{"formula": "twofold-coordinated N with a dangling bond (bonded to two Si) near the Si3N4/Si(001) interface", "case": "1.6 Å into the amorphous Si3N4 from interface 1, total charge 0, reaction: N-H → bare N + H in a nearby bond", "xc": "HSE06 + transition-state theory with a kT/h prefactor", "remark": "one path at one site in one model; the bonds that change differ from those named; the products have a lower arrangement; not checked against measurements", "log10 k_−1 (k_−1 in s⁻¹, reverse step, ZPE-corrected) at 125 °C": 6.1, "log10 k_−1 (k_−1 in s⁻¹, reverse step, ZPE-corrected) at 400 °C": 9.1}
{"formula": "a regular Si-N bond near the interface of nitrided SiO2 on the polar faces of 4H-SiC", "case": "0.3 Å into the amorphous SiO2 from interface 1, the Si face, (0001), of 4H-SiC against nitrided SiO2, total charge 0, reaction: Si-N + HF → Si-F + H-N", "xc": "HISS + transition-state theory with a kT/h prefactor", "remark": "one path at one site in one model; an end point may not be fully relaxed; more than one step, with one saddle converged; not checked against measurements", "log10 k_−1 (k_−1 in s⁻¹, reverse step, ZPE-corrected) at 125 °C": 0.5, "log10 k_−1 (k_−1 in s⁻¹, reverse step, ZPE-corrected) at 400 °C": 5.8}
{"formula": "a Ge dangling bond (backed by three Si) near the interface of SiO2 on relaxed Si0.75Ge0.25(001)", "case": "0.5 Å into the Si0.75Ge0.25 from interface 2, total charge 0, reaction: Ge• + H2O → Ge-OH + H", "xc": "r2SCAN+rVV10 + transition-state theory with a kT/h prefactor", "remark": "one path at one site in one model; the released atom ends up bonded, not free; an end point may not be fully relaxed; the products have a lower arrangement; not checked against measurements", "log10 k_−1 (k_−1 in s⁻¹, reverse step, ZPE-corrected) at 125 °C": 7.1, "log10 k_−1 (k_−1 in s⁻¹, reverse step, ZPE-corrected) at 400 °C": 9.7}
{"formula": "AsGaIn≡As• near Al2O3 on As-terminated In0.5Ga0.5As(001)", "case": "1.4 Å into the In0.5Ga0.5As from interface 2, the lower As-terminated (001) face of In0.5Ga0.5As against Al2O3, total charge 0, reaction: As-H + H2O → As-OH + H2", "xc": "r2SCAN+rVV10 + transition-state theory with a kT/h prefactor", "remark": "one path at one site in one model; an end point may not be fully relaxed; may include a change elsewhere in the stack; more than one step, with one saddle converged; not checked against measurements", "log10 k_−1 (k_−1 in s⁻¹, reverse step, ZPE-corrected) at 125 °C": 7.2, "log10 k_−1 (k_−1 in s⁻¹, reverse step, ZPE-corrected) at 400 °C": 9.7}
{"formula": "oxygen vacancy near the SiO2/Ge(001) interface", "case": "0.5 Å into the amorphous SiO2 from interface 1, total charge 0, reaction: Si-Ge + H2 → Si-H + H-Ge", "xc": "r2SCAN + transition-state theory with a kT/h prefactor", "remark": "one path at one site in one model; an end point may not be fully relaxed; may include a change elsewhere in the stack; more than one step, with one saddle converged; not checked against measurements", "log10 k_−1 (k_−1 in s⁻¹, reverse step, ZPE-corrected) at 125 °C": -7.2, "log10 k_−1 (k_−1 in s⁻¹, reverse step, ZPE-corrected) at 400 °C": 1.3}
{"formula": "Si_2O≡Si dangling bond near the Si(001)/HfSiO4 interface", "case": "0.7 Å into the Si from interface 1, the upper (001) face of Si against HfSiO4, total charge +1, reaction: Si-H + H in a bond of the channel → bare Si + H2", "xc": "r2SCAN + transition-state theory with a kT/h prefactor", "remark": "one path at one site in one model; the same calculation in HSE06 missed its lab check", "log10 k_−1 (k_−1 in s⁻¹, reverse step, ZPE-corrected) at 125 °C": 4.9, "log10 k_−1 (k_−1 in s⁻¹, reverse step, ZPE-corrected) at 400 °C": 8.4}
{"formula": "unsaturated bond on a Si atom bonded to three other Si atoms, close to the interface of HfO2 on Si(001)", "case": "0.6 Å into the Si from interface 1, the upper (001) face of Si against HfO2, total charge 0, reaction: Si• + NH3 → Si-NH2 + H", "xc": "HISS + transition-state theory with a kT/h prefactor", "remark": "one path at one site in one model; the bonds that change differ from those named; the released atom ends up bonded, not free; the products have a lower arrangement; not checked against measurements", "log10 k_−1 (k_−1 in s⁻¹, reverse step, ZPE-corrected) at 125 °C": 3.8, "log10 k_−1 (k_−1 in s⁻¹, reverse step, ZPE-corrected) at 400 °C": 7.8}
{"formula": "vacant N site near the interface of SiO2 on both polar faces of Al0.25Ga0.75N", "case": "0.7 Å into the Al0.25Ga0.75N from interface 2, the N face, (000-1), of Al0.25Ga0.75N against SiO2, total charge +2, reaction: H in the N vacancy → the vacancy + H on a nearby anion", "xc": "HSE06 + transition-state theory with a kT/h prefactor", "remark": "one path at one site in one model; may include a change elsewhere in the stack; the products have a lower arrangement; not checked against measurements", "log10 k_−1 (k_−1 in s⁻¹, reverse step, ZPE-corrected) at 125 °C": -5.2, "log10 k_−1 (k_−1 in s⁻¹, reverse step, ZPE-corrected) at 400 °C": 2.4}
{"formula": "interface model 2 of SiO2 on Si(001)", "case": "Si dangling bond (backed by three Si, a centre of the Pb family) near the interface, 1.1 Å into the Si from interface 1, total charge +1, reaction: Si-H → bare Si + H in a nearby bond", "xc": "HISS + transition-state theory with a kT/h prefactor", "remark": "one path at one site in one model; the same calculation in HSE06 missed its lab check", "log10 k_−1 (k_−1 in s⁻¹, reverse step, ZPE-corrected) at 125 °C": 2.8, "log10 k_−1 (k_−1 in s⁻¹, reverse step, ZPE-corrected) at 400 °C": 7.2}
{"formula": "SiO2/Si0.5Ge0.5(001) interface with the Si0.5Ge0.5 strained to Si", "case": "Si dangling bond (backed by two Si and one Ge, a centre of the Pb family) near the interface, 0.9 Å into the Si0.5Ge0.5 from interface 1, total charge 0, reaction: Si-H + HF → Si-F + H2", "xc": "HSE06 + transition-state theory with a kT/h prefactor", "remark": "one path at one site in one model; the products have a lower arrangement; not checked against measurements", "log10 k_−1 (k_−1 in s⁻¹, reverse step, ZPE-corrected) at 125 °C": -11.7, "log10 k_−1 (k_−1 in s⁻¹, reverse step, ZPE-corrected) at 400 °C": -1.4}
{"formula": "an O vacancy near the interface of amorphous La2O3 on amorphous SiO2", "case": "1.2 Å into the amorphous SiO2 from interface 1, total charge 0, reaction: Si-Si + a free H atom → Si• + H-Si, or a bridge of H", "xc": "r2SCAN + transition-state theory with a kT/h prefactor", "remark": "one path at one site in one model; may include a change elsewhere in the stack; not checked against measurements", "log10 k_−1 (k_−1 in s⁻¹, reverse step, ZPE-corrected) at 125 °C": -0.6, "log10 k_−1 (k_−1 in s⁻¹, reverse step, ZPE-corrected) at 400 °C": 5.1}
{"formula": "near-interfacial oxygen vacancy in the HfO2/GaN(0001) system", "case": "0.8 Å into the amorphous HfO2 from interface 1, the Ga face, (0001), of GaN against HfO2, total charge +2, reaction: H in the O vacancy + H on a nearby anion → the vacancy + H2", "xc": "HISS + transition-state theory with a kT/h prefactor", "remark": "one path at one site in one model; may include a change elsewhere in the stack; not checked against measurements", "log10 k_−1 (k_−1 in s⁻¹, reverse step, ZPE-corrected) at 125 °C": 7.8, "log10 k_−1 (k_−1 in s⁻¹, reverse step, ZPE-corrected) at 400 °C": 10.1}